DFT results

When Nb3CrAl2C2 (space group P3m1, #156) is calculated with HSEsol, the density of states within about 0.2 eV of the Fermi energy is 0.300 states/eV per atom.
When MgNi2Al (space group Fm-3m, #225) is calculated with MACE-MPA-0 (machine-learned potential), the E_form is -0.42 eV/atom.
We ran r2SCAN+D3(BJ) on SnF3Br (space group Pmmn, #59) (remark: doubtful) and found that its unit-cell edge length c is 7.404 Å.
We ran PBEsol+DMFT on Ta2MoOs (space group Fm-3m, #225) (+1.5% equibiaxial strain in (111)) and found that its calculated electronic band gap is 0.00 eV.
When CoPS (space group Pmn2_1, #31) is calculated with PET-OMat-S (machine-learned potential), the bulk elastic modulus is 145 GPa.
When ScTaS4 (space group P2/m, #10) ((100) in-plane biaxial strain of +2.4%, no out-of-plane cell relaxation) is calculated with MGGAC, the calculated electronic band gap is 0.74 eV.
When LiTiPtGa (space group P-43m, #215) is calculated with PET-OMAD-S (machine-learned potential), the E_form is -0.56 eV/atom.
We ran PBEsol+DMFT on PbRu2S6 (space group P-31m, #162) (P = 4 GPa) (remark: doubtful: the k-points may have missed a band edge, or a crossing of bands) and found that its calculated electronic band gap is 0.26 eV.
We ran DFT-PBEsol on Ga4In3N7 (space group R3m, #160) and found that its reciprocal of the direction-averaged inverse hole effective mass is 0.648 m_e.
When Fe3Co4Pd (space group Pm) is calculated with PET-OMat-S (machine-learned potential), the E_form is 0.03 eV/atom.
We ran hybrid DFT (HSE06) on Rb3KCu2P2 (space group Pm) and found that its lattice constant a is 6.252 Å, its b-axis length is 5.997 Å, its unit-cell edge length c is 6.489 Å, its ρ_calc is 3.473 g/cm3, its mean nearest-neighbor separation is 2.846 Å and its angle between the a and c axes of the conventional cell is 107.8 degrees.
When C4H8N2OS (space group P2_1/c, #14) is calculated with HSE06+D3(BJ), the calculated E_g (direct) is 4.200 eV.
When PbBe3S3Se (space group Pmm2) is calculated with DFT (r2SCAN), the cell volume per atom is 19.0 Å³ per atom.
We ran DFT (r2SCAN) on Zr10CrW (space group P-1) (-1.6% biaxial strain in the (001) plane) (remark: doubtful: the result may have an error that comes from the set-up or the analysis) and found that its maximum distance from Zr to its first-shell neighbors is 3.757 Å.
When bcc Ar is calculated with PET-OMAD-S+D3(BJ) (machine-learned potential), the cell volume per atom is 37.8 Å³ per atom.
When Sc3N (space group R-3c, #167) is calculated with mBEEF (remark: doubtful: it includes the strain energy of another functional's geometry), the E_form is -0.90 eV/atom.
Experiment gives unstrained WO3 (P21/c) a smallest direct gap of 3.5 eV (direct optical gap, photoelectrochemical). When WO3 (space group P-42_1m, #113) (+1.5% shear, axes [110] and [001]) is calculated with HSE06@PBE, the calculated E_g (direct) is 2.804 eV.
We ran PET-OMat-S (machine-learned potential) on Al4BiAs2 (space group P1, #1) and found that its bulk elastic modulus is 49 GPa.
When MnRu4Si3 (space group I4/mmm, #139) is calculated with DFT (r2SCAN), the E_form is -0.61 eV/atom.
When Sr2SnTe3 (space group P-3m1, #164) is calculated with DFT-PBEsol, the bulk elastic modulus is 39 GPa.
When C10H8Br2Fe (space group P2_1, #4) (P = 2 GPa) is calculated with rVV10, the lowest q = 0 optical phonon frequency ν_opt (minus sign if imaginary) is 40.64 cm⁻¹.
When Ba2ZnO3 (space group P-3m1, #164) is calculated with rMS-RPBEl, the reciprocal of the direction-averaged inverse hole effective mass is 1.008 m_e.
We ran BLYP on Na6ZnSn2 (space group C2/m) and found that its density of states within about 0.2 eV of the Fermi energy is 0.072 states/eV per atom.
When Sc4PbAsTe2 (space group P2/m, #10) is calculated with DFT (r2SCAN), the bulk elastic modulus is 70 GPa.